DFT results

Q: What does HSE06 give for trigonal cadmium phosphorus triselenide (space group P-31m)?
A: The calculated least direct gap is 2.21 eV.

Task: estimate the HSE06 result for orthorhombic Li3AgSe2 (lithium silver selenide) (space group Ibam).
Answer: calculated least direct gap 3.16 eV, density 4.00 g/cm³ and energy above competing phases 12 meV/atom

Q: What does HSE06 give for Li2AlTeI3 (space group Cm)?
A: The calculated least direct gap is 3.38 eV.

Task: estimate the HSE06 result for K2CO3 (space group P21/c).
Answer: calculated least direct gap 5.77 eV